{"formula": "CsYHgSe3", "sg": "#63", "case": "cell and ions relaxed in r2SCAN+rVV10", "experiment": "optical gap 2.54 eV (orthorhombic, single crystal, (001) face)", "xc": "r2SCAN0", "computed minimum direct band gap [eV]": 3.25}
{"formula": "Ba2SmInTe5", "sg": "#36", "case": "cell and ions relaxed in r2SCAN+rVV10", "xc": "G₀W₀@HSE06", "remark": "4f levels left out", "computed minimum direct band gap [eV]": 1.83}
{"formula": "witherite (BaCO3)", "sg": "#62", "xc": "B3LYP", "computed minimum direct band gap [eV]": 6.52}
{"formula": "Ba2BiInSe5", "sg": "#36", "case": "cell and ions relaxed in r2SCAN+rVV10", "xc": "HSE06 with spin-orbit coupling", "computed minimum direct band gap [eV]": 1.91}
{"formula": "Lu2O3", "sg": "Ia-3", "experiment": "band gap 5.8 eV (cubic)", "xc": "DFT-LDA", "computed minimum direct band gap [eV]": 3.57}
{"formula": "Ca4LaO(BO3)3", "sg": "#8", "xc": "PBE0", "computed minimum direct band gap [eV]": 6.75}
{"formula": "rock-salt RbF", "case": "single point on the r2SCAN geometry", "experiment": "band gap 10.3 eV (NaCl structure)", "xc": "G₀W₀@r2SCAN", "computed minimum direct band gap [eV]": 9.79}
{"formula": "GdCd4O(BO3)3", "sg": "#8", "case": "single point on the r2SCAN geometry", "xc": "B3LYP", "computed minimum direct band gap [eV]": 4.12}